crystal	symmetry	method	remark	E_form [eV atom⁻¹]	experimental value
MoO3	Cc	r2SCAN	doubtful	-2.1	MoO3 (orthorhombic, Pnma): formation enthalpy -745 kJ/mol (298 K)
Pt2Pd5	C2/m	HSE06	doubtful: it includes the strain energy of another functional's geometry	0.0	-
Cu3VSSe3	R3m	r2SCAN	-	-0.6	-
Ni₄Co₄Pt₅Fe₃Pd₄	No. 107	PBEsol	-	-0.1	-